DFT results

We ran r²SCAN on In substituting for Sn in Ba3SnN (Pm-3m) (1 in 8) and found that its DOS near E_F (about ±0.4 eV) is 1.143 states/eV per atom.